Simulation summary

r2SCAN+SOC gives BaO (space group No. 194) a calculated E_g of 2.49 eV. In experiments on BaO (Fm-3m), the band gap is 4.2 eV (single crystal).
DD-r2SCANH predicts that Be6OS5 (space group No. 157) (-0.8% equibiaxial strain in (0001)) has a calculated E_g of 5.09 eV.
rVV10 gives S2Si (space group No. 72) (under an applied pressure of 6 GPa) a calculated E_g of 1.97 eV.
PBEsol gives BiPTl2 (space group No. 122) (with the lattice vectors of In2PBi) a calculated E_g of 0.00 eV.
HSE06 predicts that BaNiO3 (space group No. 186) has a calculated E_g of 3.25 eV.
HSE12 gives CdSSe2TeZn3 (space group No. 8) a calculated E_g of 2.13 eV.
LDA gives Ag5Ni (space group No. 65) (-0.75% equibiaxial strain in (001)) a calculated E_g of 0.00 eV.
DD-RSH-CAM predicts that BrClGe (space group No. 12) has a calculated E_g of 4.10 eV.